First-principles data

MgBe2Sb2 [P-3m1] by r2SCAN => density 4.68 g/cm³, states at Fermi level 0.044 per eV per atom
Y3NiPd2Al3 [P-62m] by r2SCAN => density 5.94 g/cm³, energy above competing phases -7 meV/atom, cohesive energy 4.82 eV/atom, states at Fermi level 0.64 per eV per atom
AcSbSiO6 [P312] by HSE06 => calculated least direct gap 5.65 eV
Re3S3I2Cl [P-1] by PBE => formation energy -0.52 eV/atom
Al4SrNa2Si4O16 [Iba2] by r2SCAN => magnetic moment 0.00 μB/atom
ordered Hg0.8Cd0.2O [C2] by Slack's formula on r2SCAN+rVV10's elastic constants => lattice thermal conductivity at 300 K by Slack's formula 0.7 W/(m K)
cesium manganese oxide Cs3Mn2O5 [I213] by r2SCAN+U => volume 22.4 Å³/atom
KRhF6 [R-3] by r2SCAN => density 3.71 g/cm³, energy above competing phases -61 meV/atom, cohesive energy 3.51 eV/atom